Calculated properties

Task: estimate the optB88-vdW//rev-vdW-DF2 result for the surface step BH₂OC(CH₃)(CHC(CH₃)(O))* → BHOC(CH₃)(CHC(CH₃)(O))* + H* on the Rh(100) surface (remark: the same calculation in rev-vdW-DF2 missed its lab check; a lower, chelated state may have been missed).
Answer: energy barrier for the surface reaction from the adsorbed initial state 0.40 eV

Q: What does r2SCAN+rVV10//rev-vdW-DF2 give for the reaction Ru(PhEt)(chd)* → Ru(chd)* + PhEt* on Ru(10-11) (PhEt: ethylbenzene, chd: 1,3-cyclohexadiene) (remark: the same calculation in rev-vdW-DF2 missed its lab check; an adsorbed state has a lower form, perhaps behind a barrier; the path may rise further; only an estimate, as no saddle converged)?
A: The energy barrier for the surface reaction from the adsorbed initial state is 0.85 eV.